formula & symmetry & method & cell volume per atom [Å³ per atom] \\
\hline
ordered Na$_{0.5}$Li$_{0.5}$TaO$_3$ & R32 & r²SCAN & 11 \\
Al$_2$ScN$_3$ & Cc & MACE-MPA-0 (machine-learned potential) & 12 \\